DFT results

* HfMoC2 (space group R3m): DFT (r2SCAN) magnetic moment 0.00 μB per atom
* LiPd2Ag3 (space group P4/mmm): DFT (r2SCAN) volume 15.4 Å³ per atom
* Ge3F8 (space group P21/c): a fit to the RPA's screening (on r2SCAN's bands) inverse range of the screening 1.35 Å⁻¹
* Heusler MgNi2In (space group Fm-3m): DFT (PBEsol) formation energy -0.20 eV per atom
* Ba5Nb2O9(O2) (space group C2/c): r2SCAN+rVV10 bulk modulus 88 GPa
* SrAu2SnS4 (space group I222): DFT (r2SCAN) theoretical least direct gap 1.75 eV
* Sc10C3Bi4 (space group I4/mmm): DFT (r2SCAN) density 6.40 g/cm³, energy above competing phases 0 meV/atom, cohesive energy 5.04 eV/atom, states at Fermi level 0.69 per eV per atom
* Ag2In2Se3S (space group C2), Sb incorporated on the Se sublattice: r2SCAN+rVV10, against HSE06's band edges defect's donor level, below the conduction-band bottom 1.15 eV, defect's acceptor level, above the valence-band top 0.96 eV, defect's deepest level, from the nearer band edge 0.21 eV
* K2CdSnO4 (space group Pmn21): DD-RSH-CAM with spin-orbit coupling theoretical band gap 5.17 eV
* TbOBr (space group P4/nmm): hybrid DFT (HSE06) (remark: 4f levels left out) theoretical band gap 5.74 eV
* spinel Y2MgS4: hybrid DFT (HSE06) magnetic moment 0.00 μB per atom
* sarcopside Fe3(PO4)2 (space group P21/c): r2SCAN+U theoretical least direct gap 3.25 eV
* delafossite CuScO2 (space group R-3m), (01-12) surface: the study of adsorption in HSE06+D4 (starting from r2SCAN's structures) adsorption energy of OH by HSE06+D4 0.46 eV
* delta-FeAl3Si2 (space group Pbcn), temperature: 1600: PET-MAD difference between the largest and the smallest expansion along the cell's axes, from 300 K to 1600 K, in dynamics under a universal potential 3.5 10⁻⁶/K
* CaSc8In23 (space group P4/mmm): DFT (r2SCAN) volume 22.9 Å³ per atom
* Nb6Mo5Os (space group Immm), (100) surface: DFT (r2SCAN) work function 4.48 eV
* Hf2AlSi (space group Amm2): RPBE adsorption energy of H by RPBE -0.649 eV
* Na2HgSiTe4 (space group I-4): r2SCAN+rVV10 formation energy -0.49 eV per atom
* RbAu2Sb2 (space group C2/m), (20-1) surface plane: RPBE (remark: relaxed again to a volume 11% larger than its try's) adsorption energy of H by RPBE 0.35 eV, adsorption energy of S by RPBE -0.38 eV, adsorption energy of H less that of S by RPBE 0.73 eV
* Ta2Ni3Ge (space group P63/mmc): DFT (r2SCAN) bulk modulus 231 GPa
* BaCuSn2 (space group Cmcm): DFT (r2SCAN) shear modulus 30 GPa, Young's modulus 75 GPa
* Fe2MoAl (space group Fm-3m), (110) surface: RPBE (remark: on (110), next to Fe and Mo) barrier to splitting gaseous N2 in RPBE 0.53 eV, barrier to splitting adsorbed N2 in RPBE 0.91 eV, transition-state energy for splitting N2 in RPBE 0.53 eV, energy of N2's fragments side by side in RPBE 0.04 eV
* Pd15TiSe32 (space group P1): DFT (r2SCAN) density 6.88 g/cm³, energy above competing phases 44 meV/atom, cohesive energy 3.41 eV/atom, states at Fermi level 0.18 per eV per atom
* Zn2SeS (space group P3m1): r2SCAN+rVV10 theoretical gap's slope with the logarithm of the volume -3.92 eV, gap's slope with pressure 53.3 meV per GPa, theoretical least direct gap's slope with the logarithm of the volume -3.92 eV